Computed values

Compound; Symmetry; Case; Theory; Remark; Workfunction [eV]
Rh3Ti; -; thin film exposing the (111) face, ≈13-Å-thick layer; DFT (r2SCAN); -; 4.65
IrRh2Al3; P4/mmm; (110) surface, 8.4 Å film; OFR2; -; 4.91
AlZn2Y3Mg3; -; thin film exposing the (10-10) face, thickness ≈ 13 Å, indices referred to the ordered cell; DFT (r2SCAN); doubtful: the cells may differ in a second way, such as a distortion that only some of them made, so their differences needn't come from the stated change; 3.18
ZnZr4Mg; P4/mmm, No. 123; (110) facet, film thickness 6.6 Å; DFT (PBEsol); -; 3.77
Al2CoIr; -; thin film exposing the (110) face, thickness ≈ 10 Å, Si substituted for the outermost Al; hybrid DFT (HSE06); -; 5.23
WCoNi2; I4/mmm; (100) surface, 5.2 Å film; hybrid DFT (HSE06); doubtful: the cells may be in different spin or electronic states, so their differences needn't come from the stated change; 4.66
Cu2HgSiSe2Te2; Fmm2; (110) surface, 8.9 Å film; DFT (PBEsol); -; 5.09
In2Y3La; -; thin film exposing the (110) face, thickness ≈ 9 Å, indexed as {10-10} in the underlying hexagonal cell, Pb substituted for the outermost In; MS-PBEl; -; 3.32
Ti8N3O2; C2/m, No. 12; (110) facet, film thickness 15.1 Å; DFT (LDA); -; 3.11
InZrSc2; I-4m2, No. 119; (100) facet, film thickness 6.5 Å; DFT (PBEsol); -; 3.59
AuPtNb; Cmcm, No. 63; (001) facet, film thickness 4.6 Å; DFT (r2SCAN); -; 4.76
Sn2Ca4N; -; thin film exposing the (001) face, thickness ≈ 7 Å, indices referred to the ordered cell; DFT (LDA); -; 3.45
CuMo5Nb6; Immm, No. 71; (001) facet, film thickness 13.5 Å; r2SCAN+SOC; -; 4.72
Sb5Se8; F-43m; (001) surface, 17.5 Å film; HSEsol; doubtful: the cells may differ in a second way, such as a distortion that only some of them made, so their differences needn't come from the stated change; 4.71
Ge3Se4; C2/m, No. 12; (110) facet, film thickness 10.7 Å; DFT (PBEsol); -; 4.90
Mg3Y2Co2; Cmmm; (100) surface, 5.6 Å film; DFT (r2SCAN); -; 3.50